First-principles data

| compound | space group | functional | result |
|---|---|---|---|
| intermetallic Fe₃Ni₆Ir | P2₁/m | r2SCAN | on-site magnetic moment m_Ir 0.64 Bohr magnetons |
| intermetallic Ti₂Ni₂Cu | P4/mbm | r2SCAN | ΔHf -0.28 eV atom⁻¹ |
| intermetallic Zr₂MoGa | P4/mmm | r2SCAN | color coordinate L* 78; CIELAB a* 1; CIE 1976 b* coordinate -5; CIELAB chroma 5 |
| Ba3SbAs | P21/c | r2SCAN+rVV10 | electric field gradient (EFG) Vzz at antimony nuclei -3.44 ×10²¹ V/m²; asymmetry parameter η of the Sb EFG tensor 0.64; Sb quadrupolar coupling constant CQ (absolute value) 45.1 MHz; highest pure quadrupole resonance frequency of antimony 12.7 MHz; electric field gradient (EFG) Vzz at arsenic nuclei 4.91 ×10²¹ V/m²; asymmetry parameter η of the As EFG tensor 0.69 |
| francium uranium bromide (FrUBr₆) | R3̄m | r2SCAN+U shifted to the HSE06 gap | zero-frequency electronic refractive index 1.84; optical permittivity ε_opt 3.40; refractive index at 589 nm 1.94; birefringence in the long-wavelength limit 0.001; birefringence Δn at 589 nm 0.004; Abbe value 8.9 |
| K₃TlS₂O₈ | P3̄m1 | r2SCAN | density-of-states mass of conduction electrons 3.0 m0; 300 K effective density of conduction-band states NC 1.3e+20 cm^-3; ΔE to next CB 0.74 eV; effective mass of holes 3.1 m0; m*_DOS,h 4.1 m0; effective density of states at the valence band edge at room temperature 2.1e+20 cm^-3 |
| Na₂Ce₂TiSiO₁₂C₂ | P1̄ | r2SCAN+U | electric field gradient (EFG) Vzz at titanium nuclei -2.39 ×10²¹ V/m²; asymmetry parameter η of the Ti EFG tensor 0.28; Ti quadrupolar coupling constant CQ (absolute value) 14.3 MHz; highest pure quadrupole resonance frequency of titanium 3.03 MHz; electric field gradient (EFG) Vzz at silicon nuclei -1.79 ×10²¹ V/m²; asymmetry parameter η of the Si EFG tensor 0.14 |
| ZrCuGaAl | Pmmm | r2SCAN | V/N 16.1 Å3/atom |
| Ba2CuO2Br | R-3m | r2SCAN+rVV10 | energy spacing of the two uppermost valence bands 0.01 eV |
| calcium magnesium gold silicide (Ca₂MgAu₄Si₃) | P4̄m2 | r2SCAN | wavelength at the reflectance minimum 470 nm; reflectance at the dip minimum 43 % |
| TaO₅As | Pnma | r2SCAN | average atomic basin volume of tantalum from Bader analysis 9.0 Å^3; average atomic basin volume of arsenic from Bader analysis 7.6 Å^3; average atomic basin volume of oxygen from Bader analysis 16.9 Å^3 |
| barium strontium silver germanide (BaSrAgGe₃) | Fmmm | r2SCAN | color coordinate L* 72; CIELAB a* -1; CIE 1976 b* coordinate -1; CIELAB chroma 2 |
| intermetallic BaCa₃Rh | Imm2 | r2SCAN | reflectance at 450 nm 46 %; reflectance at 550 nm 49 %; reflectance at 633 nm 51 %; reflectance at 650 nm 52 % |
| intermetallic YFeGa₃ | Pm3̄m | r2SCAN | electronic DOS at the Fermi energy 0.43 per eV per atom |
| rubidium copper iron chloride (Rb₂CuFeCl₆) | Fm3̄m | r2SCAN+U | MFA critical temperature Tc 112 K; Weiss constant θ -336 K; spin wave (SW) bandwidth WSW 23 meV; highest magnon speed 17 km s⁻¹ |
| C₁₅H₁₅FN₂O₃ | P1̄ | r2SCAN+rVV10 | shortest H–N bond length 1.03 Å; shortest C–H bond length 1.08 Å; shortest C–O bond length 1.21 Å; shortest C–F bond length 1.34 Å; shortest C–N bond length 1.34 Å; closest C–C contact distance 1.38 Å |
| cesium thallium cerium selenide (Cs₃TlCe₂Se₆) | C2/m | r2SCAN+rVV10 | number of electrons in occupied 5p states per Cs atom 6.0; normalized first moment of the occupied Cs 5p projected density of states about the VBM -8.48 eV; number of electrons in occupied 6s states per Tl atom 1.9; normalized first moment of the occupied Tl 6s projected density of states about the VBM -3.77 eV; number of electrons in occupied 6p states per Tl atom 1.1; number of electrons in occupied 5d states per Ce atom 2.1 |
| magnesium niobium carbide (MgNb₂C) | P6₃/mmc | r2SCAN | ΔHf -0.34 eV atom⁻¹ |
| radium zinc iridium oxide (Ra₂ZnIrO₆) | Fm3̄m | r2SCAN | ⟨μ_spin(Ir)⟩ including induced moments 2.82 Bohr magnetons |
| Sc6Pt2Ga | Immm | r2SCAN | 400–700 nm absorption cross section per volume of a sphere in water in the small-particle limit 19 μm²/μm³; 700–1350 nm absorption cross section per volume of a sphere in water in the small-particle limit 5.0 μm²/μm³ |
| C₁₅H₇NO₃S | P1̄ | r2SCAN+rVV10 | V/N 10.6 Å3/atom |
| intermetallic Sc₄RhPdGa₂ | R3̄m | r2SCAN | bulk modulus 109 GPa |
| SrRhC2 | P41 | r2SCAN | N_4d(EF) of Sr in states/(eV·Sr atom) 0.13; N_4d(EF) of Rh in states/(eV·Rh atom) 0.64; N_2p(EF) of C in states/(eV·C atom) 0.20 |
| intermetallic WPt₁₄Cu | P4/mmm | r2SCAN | electronic density of states N(EF) with SO coupling 1.01 per eV per atom; SOC-corrected cohesive energy 5.34 eV atom⁻¹ |
| intermetallic In₂GaBi | P2₁/m | r2SCAN+rVV10 | N_5s(EF) of In in states/(eV·In atom) 0.12; N_5p(EF) of In in states/(eV·In atom) 0.26; N_4s(EF) of Ga in states/(eV·Ga atom) 0.088; N_4p(EF) of Ga in states/(eV·Ga atom) 0.30; N_6s(EF) of Bi in states/(eV·Bi atom) 0.039; N_6p(EF) of Bi in states/(eV·Bi atom) 0.48 |
| ordered La₂AsTe₀.₅S₀.₅ | Imma | r2SCAN+rVV10 | imaginary dielectric function ε2 (interband only) at 3 eV 5.2; imaginary dielectric function ε2 (interband only) at 5 eV 7.8 |
| strontium gallium technetium oxide (Sr₂GaTcO₆) | Fm3̄m | r2SCAN | net magnetization 0.20 T; electron spin polarisation at εF 100 % |
| Zr6Ru5Al7 | P63/mcm | r2SCAN | calculated Eg 0.00 eV |
| intermetallic Nb₅Mo₄Fe | P4/mmm | r2SCAN | bulk modulus 210 GPa |
| intermetallic La₅Fe₂Ag | I4/mcm | r2SCAN | V/N 28.8 Å3/atom |
| ordered In₀.₅Ga₀.₅Br₂ | P2/c | HSE06 | calculated Eg 3.54 eV |
| intermetallic CoRh₃ | Pm3̄m | r2SCAN with spin–orbit coupling | spin-only saturation magnetization μ₀M_s 0.87 T |